Simulation summary

HSE06@PBE run on 2H-MoSSe, atomically thin sheet, 3 layers (remark: doubtful) finished: VBM depth below vacuum = 6.0 eV
PBEsol+D3(BJ) run on CsK2Br3 (Immm), (010) surface, 10.3 Å film finished: VBM depth below vacuum = 5.8 eV
r²SCAN run on K2AuAgO4 (Amm2), (010) surface, 6.4 Å film finished: VBM depth below vacuum = 4.1 eV
r²SCAN run on Ge2Bi2Se5 (Cm), (010) surface, 11.5 Å film finished: VBM depth below vacuum = 4.8 eV
HSE06+D3(BJ) run on TiMo2S5Se (Cm), atomically thin sheet, 1 layer (remark: doubtful: this k-mesh is coarse for a metal) finished: VBM depth below vacuum = 6.4 eV
TM run on NaAlP2Se6, sheet finished: VBM depth below vacuum = 6.2 eV
r²SCAN run on BiSO3F (P21/m), (010) surface, 7.1 Å film finished: VBM depth below vacuum = 6.4 eV
SG4 run on B3NPAs (Cm), (010) surface, 8.9 Å film finished: VBM depth below vacuum = 5.3 eV
HLE17 run on BiAlTe3 (P21/m), (110) surface, 11.1 Å film finished: VBM depth below vacuum = 6.6 eV
rSCAN run on CaBe2P2 (P-3m1), (11-20) surface, 9.3 Å film finished: VBM depth below vacuum = 4.3 eV
r²SCAN+SOC run on SrInClBr2 (P21/m), (010) surface, 9.4 Å film finished: VBM depth below vacuum = 5.9 eV
r²SCAN+D3(BJ)-ATM run on Mg2ZnO3 (Ama2), (010) surface, 7.9 Å film finished: VBM depth below vacuum = 6.0 eV